DFT results

With DFT-HSE06, we obtain for Ba3Sb4O (P21/c) a calculated minimum direct energy gap of 0.82 eV, a calculated Eg^SOC of 0.71 eV and a calculated smallest direct gap including spin–orbit coupling (SOC) of 0.78 eV.
With DFT-HSE06, we obtain for Na3CrV2S6 (C2/m) a calculated minimum direct energy gap of 1.74 eV.